Computed values

r²SCAN+rVV10//rev-vdW-DF2 run on Ru(PhEt)(chd) adsorbed on Ru(0001) precovered with 5.0 O per nm², 1.59 nm² cell, PhEt: ethylbenzene, chd: 1,3-cyclohexadiene (remark: the same calculation in rev-vdW-DF2 missed its lab check on clean surfaces) finished: energy of adsorption (negative = exothermic) = -2.22 eV, adsorption energy difference from the bare surface (positive if weaker) = 0.18 eV
DFT-r2SCAN run on W in Im3̄m, hydrogen interstitial, H₂ partial pressure of 1 bar, provided no compound precipitates finished: log₁₀ c_eq (dissolved H atoms per host atom, T = 100 °C) = -16.5, log₁₀ c_eq (dissolved H atoms per host atom, T = 400 °C) = -10.4, log₁₀ c_eq (dissolved H atoms per host atom, T = 800 °C) = -7.7
r²SCAN+rVV10 run on imidazole adsorbed on hydroxylated monoclinic HfO2(-111), with 2.3 terminal OH and 2.3 bridging OH per nm², coverage 0.76 per nm², intact (remark: not checked against measurements) finished: adsorption energy, defined as E(adsorbate/surface) − E(surface) − E(free adsorbate) = -1.67 eV
RPBE//rev-vdW-DF2 run on cyclo[CH(SiH2)CHCHCHCH] adsorbed on Sc/Si-terminated ScSi(010) (axes c < a < b) (remark: the same calculation in rev-vdW-DF2 missed its lab check; the program warned about an electronic state) finished: ΔE_form with SiH₄, CH₄ and H₂ gases as the energy reference = 5.89 eV
rev-vdW-DF2//r²SCAN+rVV10 run on Si(100)-(2×1):H with one H on each dimer atom, etch step (*Si)2Si(OH)2 + H2O(g) + NH3(g) → (*Si)Si(OH)3 + *SiH + NH3(g) (H2O breaking the Si-Si back bond, with NH3 as the proton's relay; once the site has reacted with 1 H2O), cell area 1.18 nm² (remark: r2SCAN+rVV10 missed its lab check on barriers; a higher saddle may lie on the way; the saddle covers only part of the step) finished: intrinsic barrier from the adsorbed state = 1.03 eV, E_TS relative to the separated reactants = 0.02 eV, energy barrier of the back reaction from the adsorbed products = 1.23 eV
DFT-r2SCAN run on ordered Hf₀.₅Zr₀.₅O₂ in Pc, carbon-carbon pair (C_{O}–C_{O}), polar o-phase, alternating Hf/Zr (001) layers, q = 0, 4-coordinate O site, defect point group C1 finished: C–C bond length at the defect = 1.363 Å, total spin magnetic moment = 0 μB
PBEsol + non-self-consistent spin-orbit coupling on rescaled r²SCAN geometries run on AlRh in Pm3̄m, suspended (110)-oriented film, 0.84 nm in thickness,, 4-atomic-layer-thick film finished: electronic density of states at the Fermi energy, N(E_F) = 0.421 states/(eV atom)
r²SCAN+rVV10 run on initially bare Pd(110), after adsorbing 1.2 Cl per nm², 0.86 nm² cell (remark: its electronic state is in doubt; r2SCAN+rVV10's magnetism here may be an artefact) finished: initial-state mean Bader charge of the surface palladium atoms that go on to bond 1 added Cl = -0.02 e, avg. Bader partial charge, surface Pd carrying 1 added Cl, after modification = 0.12 e, initial mean bond distance to back-bonded Pd neighbours, intact bonds, for surface Pd that takes up 1 added Cl = 2.707 Å, post-modification average Pd–Pd back-bond distance (unbroken bonds) at surface Pd sites with 1 added Cl = 2.743 Å
r²SCAN+rVV10 run on bare TiN(100) surface, reaction [C4H7O]* + Mo(cht)(CO)3 → [C4H7O]Mo(cht)(CO)2* + CO (Mo(cht)(CO)3 = tricarbonyl(cycloheptatriene)molybdenum) at a full inhibitor layer of butanal (bound by butanal → C4H7O* + ½ H2; 5.6 per nm²), less one molecule per cell,, supercell area of 1.78 nm² (remark: not checked against measurements; the separated products may be too high) finished: reaction energy between isolated reactants and isolated products = 1.53 eV
HSE06 on r²SCAN geometries run on amorphous In-Ga-Zn oxide (In:Ga:Zn = 10:1:1), O atom (bonded to 3 In and 1 Ga; 2.96 Å from the defect) at interstitial H (charge -1; as a hydroxyl; nearest metals In at 2.6 Å, Ga at 2.6 Å, Ga at 2.8 Å, In at 2.8 Å and In at 3.1 Å) (remark: such values missed their lab check; a learned potential made the glass; it may ionize in a larger cell; metals trap two of the electrons, and in HSE06 such forms are almost never as stable as charge +1; includes a lasting rearrangement of the glass; the sign means little, as η is near 1) finished: C_Q(¹⁷O) = 1.66 MHz
DFT-HSE06 run on AlN, niobium-for-aluminum substitution finished: ZPL of the conduction-band-to-defect transition (initial charge state +2) = 2.84 eV, lattice relaxation energy for electron capture by the +2 charge state = 0.86 eV, average phonon energy for electron capture in charge state +2 = 98 meV, lower limit on the Huang–Rhys factor for electron capture by a center of charge +2 = 8.8, classical CC-diagram barrier to nonradiative electron trapping by a defect of charge +2 = 1.14 eV, emission peak energy for radiative electron capture in charge state +2 = 1.98 eV
r²SCAN-D4//ωB97X-D3(BJ) run on the reactant complex of the gas-phase addition MoOF4 + N2H4 → Mo(NH2NH)(OH)F4, singlet (remark: not checked against measurements) finished: enthalpy at 298 K with respect to the infinitely separated reactants = -71.1 kJ mol⁻¹
HISS + one-dimensional multiphonon theory with HSE06 coupling run on 4H-SiC, molybdenum-for-silicon substitution, at a cubic (k) Si lattice site, total spin moment 1 μB in the +1 charge state and 2 μB in the 0 charge state (remark: from an extrapolated curve; other routes probably dominate; such values missed their lab check badly, and real capture can be far faster) finished: σ_p (direct multiphonon, 300 K, q = 0) = 1.7e-19 cm²
PBEsol + Landauer transport run on Σ41 (338)[1-10] symmetric tilt grain boundary in bcc Mo (remark: the same calculation in r2SCAN missed its lab check) finished: specific resistance = 0.745 fΩ m², mean electron reflection probability = 48.3 %, ballistic Landauer conductance per unit area = 0.6487 ×10¹⁵ S/m²
transition-state theory on r²SCAN+rVV10 run on OH-terminated amorphous SiO₂ (4.1 OH nm⁻²), reaction O-H* + MoCl5 → O-MoCl4* + HCl, 1.45 nm² surface unit cell, gas-phase pressure of 10 Pa (remark: this method missed its lab check on sticking probabilities; a lower path may exist; one patch of a glass that a learned potential made; the slab has a lower form) finished: log10(r_net / s⁻¹) per site at 150 °C, competing reactions neglected = 3.9, log10(r_net / s⁻¹) per site at 250 °C, competing reactions neglected = 3.1, log10(r_net / s⁻¹) per site at 350 °C, competing reactions neglected = 2.6, log10(r_net / s⁻¹) per site at 450 °C, competing reactions neglected = 2.1
RPBE ΔSCF on r²SCAN+rVV10 geometries run on gaseous bismuth trichloride (BiCl3), Bi atom (bonded to 3 Cl), isolated gas-phase molecule (remark: its lab check passed, but lacked some of these elements) finished: core-level Bi 4f7/2 binding-energy shift (relative to Bi bonded to 3 C in gaseous BiMe3) = 3.15 eV
DFT-PBEsol run on WSi₂ in I4/mmm, Ge randomly substituted for Si, 9% of Si sites, equivalent to 5.8 per 100 total lattice sites finished: typical Ge–Ge NN distance = 3.03 Å, typical d_NN(Ge→W) = 2.62 Å, typical d_NN(Ge→Si) = 2.62 Å, typical W–W NN distance = 3.20 Å, typical d_NN(W→Si) = 2.59 Å, typical Si–Si NN distance = 2.59 Å
LC-ωPBE-D3(BJ)/SMD//B3LYP-D4 run on aqueous-phase reaction in which H₂O₂ oxidizes the Si-H bond of a Si(GeH₃)F₂-H cluster used to model SiGe, microsolvated by 3 additional H2O, c(etchant) = 1 mol/L, oxidation in multiple steps (remark: this method missed its lab check; the change with temperature is unreliable) finished: decadic logarithm of the Eyring–Polanyi rate per bond in s⁻¹ at 80 °C with etchant at 1 mol dm⁻³ = -5.3
RPBE on rescaled r²SCAN geometries run on TaSi₂ in P6₂22, bound F–vacancy pair, with the vacancy on the Si site,, F coordinated by 1 Si and 1 Ta (remark: not checked against measurements) finished: binding energy E_b between the vacancy and the F interstitial (zero-point vibrations omitted, positive if binding is favourable) = 2.62 eV, F–vacancy binding energy (relative to interstitial F, positive for attraction, with r2SCAN ZPE correction) = 2.65 eV
DFT-r2SCAN run on oxygen vacancy in amorphous mixed In–Ga oxide, metal ratio In:Ga = 1:1, model 5 (180 atoms/cell) (remark: a learned potential made the glass; not checked against measurements; the RPA puts such levels lower in energy) finished: E_c − E(+2/0), lowest-energy site for each charge state = -0.55 eV
B2GP-PLYP-D3(BJ)//ωB97X-D3(BJ) run on reaction GeFBr(g) + e⁻ → GeBr⁺(g) + F⁻(g) + e⁻ (remark: not checked against measurements) finished: thermodynamic threshold energy at 0 K = 9.26 eV
ωB97M-V//ωB97X-D3(BJ) run on dissociative electron ionization of gaseous GeH₂(CO) to GeH₂⁺ (as an ion–neutral complex), CO and 2 electrons (remark: not checked against measurements) finished: thermodynamic threshold energy at 0 K = 9.35 eV
transition-state theory on optB88-vdW//r²SCAN+rVV10 run on Cu2O(100) with 5.6 bridging OH per nm² (a model of copper's native oxide), carrying the product of Ru(EtCp)2 → C14H17Ru* + H* (by C-H scission, and then H2O leaves to the gas, taking the surface's OH with it), reaction Ru(EtCp)(C7H8)* + H2 → RuH(C7H8)* + EtCpH, 1.43 nm² surface unit cell, gas-phase pressure of 10 Pa (remark: not checked against measurements; the precursor's own reaction is doubtful; the reference surface relaxed to a lower form; the surface rearranged as it relaxed) finished: log10(r_net / s⁻¹) per site at 150 °C, competing reactions neglected = -21.8, log10(r_net / s⁻¹) per site at 250 °C, competing reactions neglected = -16.1, log10(r_net / s⁻¹) per site at 350 °C, competing reactions neglected = -12.2, log10(r_net / s⁻¹) per site at 450 °C, competing reactions neglected = -9.6
r²SCAN-D4//ωB97X-D3(BJ) run on gas-phase dissociative electron attachment e⁻ + ZnMe(OCH2CF3) → ZnMe + OCH2CF3⁻ (remark: not checked against measurements) finished: thermodynamic threshold energy at 0 K = 1.46 eV